Calculated properties

Crystal, Case, Theory, Remark, Result
pristine p(2×2)-reconstructed Ge(100) with buckled dimers, "F atom (bonded to Ge of the surface; one of 2 alike) of the adsorbed product of the step WF5* → WF4* + F* (earlier: WF6 dissociates at its bond to F), coverage 0.78 × 10¹⁴ cm⁻²", PBEsol ΔSCF on r²SCAN+rVV10 geometries, "not checked against measurements; the product may have lower forms; less sure, as electrons probably drifted into a level that the hole pulls down", chemical shift ΔEb of the fluorine 1s binding energy relative to fluorine bonded to tungsten in WF6 vapour -4.79 eV
(001)-oriented monoclinic HfO2 after surface hydroxylation (7.6 × 10¹⁴ OH/cm² in bridging sites), "F atom (bonded to 2 Hf of the surface) of reacted XeF2 (split into Xe (with no bond to the surface) and 2 × F (on Hf)), coverage 0.95 × 10¹⁴ cm⁻²", HSE06 ΔSCF on r²SCAN+rVV10 geometries, not checked against measurements; other products may be lower, chemical shift ΔEb of the fluorine 1s binding energy relative to fluorine bonded to xenon in XeF2 vapour -0.80 eV